Formula & Space group & Method & States at Fermi level with spin-orbit coupling [per eV per atom] & Cohesive energy with spin-orbit coupling [eV/atom] \\
\hline
Sc5HfAl3 & P63/mcm & r2SCAN & 0.89 & 4.45 \\
Zn$_{3}$Ir$_{2}$Ni & Cmmm, #65 & r2SCAN & 0.49 & 3.84 \\